DFT results

amorphous Al2O3 with 7.2 OH per nm², reaction MoCl5 → MoCl4* + Cl* at a full inhibitor layer of 1,2-ethanedithiol (bound by ethanedithiol + OH* → C2H5S2* + H2O; 2.7 per nm²), 1.11 nm² cell; HSE06-D3(BJ)//r2SCAN+rVV10 (remark: not checked against measurements; one patch of a glass that a learned potential made; the slab has a lower form); reaction energy (from the separated reactants to the adsorbed products): -0.51 eV
hydroxylated monoclinic ZrO2(-111), with 4.5 bridging OH per nm², reaction MoO2(acac)2 → MoO2(acac)* + acac* (MoO2(acac)2 = bis(acetylacetonato)dioxomolybdenum), 1.33 nm² cell; ωB97M-V//r2SCAN+rVV10 (remark: not checked against measurements; other bonds change too); reaction energy (from the separated reactants to the adsorbed products, with the surface annealed): -3.14 eV
amorphous HfO2 with 6.7 OH per nm², reaction [C2H2N3]* + HfCl4 → Cl* + [C2H2N3]HfCl3* at a full inhibitor layer of 1,2,4-triazole (bound by triazole + OH* → C2H2N3* + H2O; 4.2 per nm²), 1.19 nm² cell; rev-vdW-DF2//r2SCAN+rVV10 (remark: not checked against measurements; one patch of a glass that a learned potential made); reaction energy (from the separated reactants to the adsorbed products): -1.27 eV
Si0.5Ge0.5(100)-(2×1), with one Cl on each dimer atom, reaction Si3H8 → SiH(SiH3)2* + H*, 1.22 nm² cell; r2SCAN+rVV10 (remark: not checked against measurements; one random arrangement of the alloy); reaction energy (from the separated reactants to the adsorbed products): 0.17 eV
bare copper(110), reaction C5H14NSi* → CH2* + C4H12NSi* at a full inhibitor layer of (dimethylamino)trimethylsilane (bound by SiMe3(NMe2) → SiC5H14N* + ½ H2; 1.9 per nm²), 1.08 nm² supercell; optB88-vdW//r2SCAN+rVV10 (remark: r2SCAN+rVV10 missed its lab check on layers' densities and losses; the products may lie far above their lowest places); reaction energy (to the adsorbed products): 1.27 eV
OH-passivated 4H-SiC(0001) (one Si–OH bond per topmost Si), reaction O-H* + Mo(PhEt)2 → O-Mo(PhEt)(PhEt·H)* (Mo(PhEt)2 = bis(ethylbenzene)molybdenum), 0.98 nm² supercell; optB88-vdW//r2SCAN+rVV10 (remark: not checked against measurements; on the hexagonally stacked one of this polytype's two terraces; the path runs on past a lower product); reaction energy (from the separated reactants to the adsorbed products): 0.94 eV
bare tungsten(110), reaction C7H18NSi* → CH2* + C6H16NSi* at a full inhibitor layer of (diethylamino)trimethylsilane (bound by SiMe3(NEt2) → SiC7H18N* + ½ H2; 2.0 per nm²), 1.48 nm² supercell; rev-vdW-DF2//r2SCAN+rVV10 (remark: r2SCAN+rVV10 missed its lab check on layers' densities and losses; the products may lie far above their lowest places); reaction energy (to the adsorbed products): -0.50 eV
methylated a-SiO₂ (SiOCH model) with 2.8 Si-CH₃ and 1.4 OH per nm², reaction CCTBA → Co2(CO)5(C6H10)* + CO (CCTBA = dicobalt hexacarbonyl tert-butylacetylene), 1.45 nm² supercell; r2SCAN+rVV10 (remark: not checked against measurements; one patch of a glass that a learned potential made; the slab may have a lower form); reaction energy (from the separated reactants to the separated products): 0.89 eV
clean (100) surface of TiN, reaction Rh(acac)3 → Rh(acac)2* + acac* (Rh(acac)3 = tris(acetylacetonato)rhodium), 1.78 nm² supercell; r2SCAN+rVV10 (remark: not checked against measurements); reaction energy (from the separated reactants to the adsorbed products): -3.81 eV
hydroxylated hexagonal La₂O₃(0001) (10.0 OH/nm²), reaction HfCl4 → HfCl3* + Cl* at a full inhibitor layer of aniline (bound by aniline + OH* → C6H6N* + H2O; 3.3 per nm²), 1.20 nm² supercell; rev-vdW-DF2//r2SCAN+rVV10 (remark: not checked against measurements; a surface atom is drawn up, over an unknown barrier; other bonds change too; the slab has a lower form; the surface has many forms, and lower ones may exist); reaction energy (from the separated reactants to the adsorbed products): -1.02 eV
amorphous MoO₃ slab with a surface OH density of 4.1 per nm², modeling the native oxide on molybdenum, reaction O-H* + HfCl4 → O-HfCl3* + HCl at a full inhibitor layer of bis(dimethylamino)dimethylsilane (bound by SiMe2(NMe2)2 + H* → SiC4H12N* + C2H7N; 2.0 per nm²), less one molecule per cell,, 1.46 nm² supercell; optB88-vdW//r2SCAN+rVV10 (remark: not checked against measurements; one patch of a glass that a learned potential made); reaction energy (from the separated reactants to the adsorbed products): -0.82 eV; reaction energy (from the separated reactants to the separated products): -0.44 eV
bare ruthenium(0001), reaction C6H17N2Si* → CH2* + C5H15N2Si* at a full inhibitor layer of bis(dimethylamino)dimethylsilane (bound by SiMe2(NMe2)2 → SiC6H17N2* + ½ H2; 1.9 per nm²), 1.57 nm² supercell; optB88-vdW//r2SCAN+rVV10 (remark: r2SCAN+rVV10 missed its lab check on layers' densities and losses; the products may lie far above their lowest places); reaction energy (to the adsorbed products): -0.12 eV
bare cubic TaN(100), distorted, reaction Hf(NMe2)4 → C8H23HfN4* + H* (by C-H scission, on the surface's metal atoms; Hf(NMe2)4 = tetrakis(dimethylamido)hafnium) at a full inhibitor layer of 3-hexyne (bound by hexyne → C6H9* + ½ H2; 3.2 per nm²), 1.54 nm² supercell; r2SCAN+rVV10 (remark: not checked against measurements; a product has no bond to the surface, and might desorb; its electronic state is in doubt; the ideal slab's distortion is peculiar to this cell); reaction energy (from the separated reactants to the adsorbed products): 0.19 eV
amorphous WO3 with 4.1 OH per nm² (a model of tungsten's native oxide), reaction O-H* + Ru(EtCp)(dmpd) → O-Ru(EtCp)* + Hdmpd (Ru(EtCp)(dmpd) = (2,4-dimethylpentadienyl)(ethylcyclopentadienyl)ruthenium), 1.46 nm² cell; HSE06-D3(BJ)//r2SCAN+rVV10 (remark: not checked against measurements; one patch of a glass that a learned potential made); reaction energy (from the separated reactants to the adsorbed products): -1.25 eV; reaction energy (from the separated reactants to the separated products): 0.03 eV; desorption energy of the gaseous product: 1.28 eV
OH-terminated disordered RuO₂ layer on Ru(0001) at 3.8 OH/nm², modelling native ruthenium oxide, reaction MoCl5 → MoCl4* + Cl* at a full inhibitor layer of butanethiol (bound by BuSH + OH* → C4H9S* + H2O; 3.8 per nm²), less one molecule per cell,, 1.57 nm² supercell; r2SCAN+rVV10 (remark: not checked against measurements; its electronic state is in doubt; one patch of a glass that a learned potential made; the reference layer relaxed to a lower form); reaction energy (from the separated reactants to the adsorbed products): -1.44 eV
amorphous TiO2 with 4.1 OH per nm², carrying the product of O-H* + Mo(NMe2)4 → O-Mo(NMe2)3* + HNMe2, reaction Mo(NMe2)3* + H2 → MoH(NMe2)2* + HNMe2, 1.46 nm² cell; rev-vdW-DF2//r2SCAN+rVV10 (remark: not checked against measurements; its electronic state is in doubt; one patch of a glass that a learned potential made; the precursor's own reaction is doubtful); reaction energy (from the separated reactants to the separated products): 1.58 eV; desorption energy of the gaseous product: 1.57 eV
clean WC(0001) (W-terminated), reaction Ru(tmm)(CO)3 → C7H5O3Ru* + H* (by C-H scission; Ru(tmm)(CO)3 = tricarbonyl(trimethylenemethane)ruthenium), 0.88 nm² supercell; r2SCAN+rVV10 (remark: not checked against measurements); reaction energy (from the separated reactants to the adsorbed products): -6.81 eV
(0001) surface of β-Si₃N₄ bearing 6.0 chlorine atoms and 6.0 NH groups per square nanometer, reaction MoCl5 → MoCl4(Cl)* + Cl* (in which the surface's Si-Cl bond parts, with what it took from the surface in brackets), 1.50 nm² supercell; HSE06-D3(BJ)//r2SCAN+rVV10 (remark: not checked against measurements); reaction energy (from the separated reactants to the adsorbed products): -0.49 eV
amorphous Ta₂O₅ with an OH density of 4.7 nm⁻² and an adsorbed O-Mo(C₆H₆)(C₆H₆·H)* left by O-H* + Mo(C₆H₆)₂, reaction Mo(C6H6)(C6H6·H)* + H2 → MoH(C6H6)(C6H6·H)* + H* (with that H on an atom that held the fragment), 1.27 nm² supercell; r2SCAN+rVV10 (remark: not checked against measurements; a product has no bond to the surface, and might desorb; one patch of a glass that a learned potential made; other bonds change too; the slab has a lower form); reaction energy (from the separated reactants to the adsorbed products): 0.01 eV
wurtzite CoO(0001) with 5.7 bridging OH per nm² (a model of cobalt's native oxide), reaction HfCp2Me2 → Hf(C5H5)2Me* + Me* (HfCp2Me2 = bis(cyclopentadienyl)dimethylhafnium), 1.40 nm² cell; rev-vdW-DF2//r2SCAN+rVV10 (remark: not checked against measurements; this method nearly closes the oxide's gap); reaction energy (from the separated reactants to the adsorbed products, with the surface annealed): -1.46 eV
(2×1)-O/Mo(110) with 1/2 ML of O at 3-fold sites, reaction Ru(EtCp)2 → C14H17Ru* + H* (by C-H scission, on the surface's metal atoms; Ru(EtCp)2 = bis(ethylcyclopentadienyl)ruthenium) at a full inhibitor layer of (dimethylamino)trimethylsilane (bound by SiMe3(NMe2) → SiC3H9* + C2H6N*; 1.1 per nm²), 1.82 nm² supercell; optB88-vdW//r2SCAN+rVV10 (remark: not checked against measurements; the inhibitors move aside, over an unknown barrier); reaction energy (from the separated reactants to the adsorbed products): 0.03 eV
Cu2O(100) with 5.6 bridging OH per nm² (a model of copper's native oxide), carrying the product of CoCp(CO)2 → C7H4CoO2* + H* (by C-H scission), reaction Co(CO)2(C5H4)* + H2 → Co(CO)(C5H4)(H2)* + CO (with the co-reactant's H-H bond parted), 1.43 nm² supercell; optB88-vdW//r2SCAN+rVV10 (remark: not checked against measurements; the precursor's own reaction is doubtful); reaction energy (from the separated reactants to the adsorbed products): 0.83 eV; reaction energy (from the separated reactants to the separated products): 1.10 eV; reaction energy (from the separated reactants to the separated products, with the surface annealed): 1.00 eV; desorption energy of the gaseous product: 0.27 eV
Si(100)-(2×1) with two Cl per dimer, one on each dimer atom, reaction Ru(PhEt)(Et-chd) → Ru(PhEt)* + Et-chd (Ru(PhEt)(Et-chd) = (1-ethyl-1,4-cyclohexadiene)(ethylbenzene)ruthenium), 1.18 nm² supercell; rev-vdW-DF2//r2SCAN+rVV10 (remark: not checked against measurements); reaction energy (from the separated reactants to the adsorbed products): 0.90 eV; reaction energy (from the separated reactants to the separated products): 1.40 eV; desorption energy of the gaseous product: 0.50 eV
rutile SnO₂(110) with 4.7 nm⁻² terminal OH and 4.7 nm⁻² bridging OH, reaction O-H* + MoF6 → O-MoF5* + HF, 1.29 nm² supercell; HSE06-D3(BJ)//r2SCAN+rVV10 (remark: not checked against measurements; sensitive to the slab's thickness); reaction energy (from the separated reactants to the separated products, with the surface annealed): -0.64 eV
bare platinum(111), reaction Ru(EtCp)(dmpd) → C14H19Ru* + H* (by C-H scission; Ru(EtCp)(dmpd) = (2,4-dimethylpentadienyl)(ethylcyclopentadienyl)ruthenium), 1.07 nm² supercell; r2SCAN+rVV10 (remark: not checked against measurements; its electronic state is in doubt); reaction energy (from the separated reactants to the adsorbed products, with the surface annealed): -3.04 eV
hydroxylated wz-ZnO(0001) slab with a bridging OH surface density of 5.6 nm⁻², reaction HfCp(NMe2)3 → Hf(C5H5)(NMe2)2* + NMe2* (HfCp(NMe2)3 = (cyclopentadienyl)tris(dimethylamido)hafnium), 1.08 nm² supercell; HSE06-D3(BJ)//r2SCAN+rVV10 (remark: not checked against measurements; the polar slab has an unscreened field); reaction energy (from the separated reactants to the adsorbed products, with the surface annealed): -2.49 eV